DFT results

We ran detailed balance with unit sticking on r2SCAN+rVV10//rev-vdW-DF2 on CH3CHO on Ni-terminated δ-Ni2Si(100), axes b < a < c (remark: the same calculation in rev-vdW-DF2 missed its lab check on binding energies) and found that its common logarithm of the desorption rate coefficient k_des in s⁻¹ at 200 °C is 5.5, its common logarithm of the desorption rate coefficient k_des in s⁻¹ at 300 °C is 7.3 and its common logarithm of the desorption rate coefficient k_des in s⁻¹ at 400 °C is 8.6.